[DFT (PBEsol)] Co7Pd4Ni3 (P3m1): density of states within about 0.4 eV of the Fermi level = 1.153 states/eV per atom, spin polarisation near the Fermi level = -56.93 %, shear modulus (Hill average) = 84.74 GPa, Young's modulus (Hill average) = 225.5 GPa, elastic constant C11 = 364.7 GPa, elastic constant C12 = 169.8 GPa
[r2SCAN meta-GGA] YPd8Cu4 (C2/m), neutral Vac_Cu center, 26 atoms/cell: density of states within about 0.4 eV of the Fermi level = 0.818 states/eV per atom
[r2SCAN meta-GGA] Hf3Zr3NbN7 (Cm): density of states within about 0.4 eV of the Fermi level = 0.318 states/eV per atom
[r²SCAN+rVV10] Ca2Au3Ga4Al (P-4m2), neutral Vac_Ca center, 30 atoms/cell: density of states within about 0.4 eV of the Fermi level = 0.415 states/eV per atom